crystal	symmetry	functional	remark	highest-frequency Γ mode without LO–TO splitting [cm^-1]
B2 PdTi	Pm-3m, no. 221	EAM (force field)	without LO-TO splitting	227
tetragonal trilithium antimonide	P4/mmm, no. 123	LDA	without LO-TO splitting	395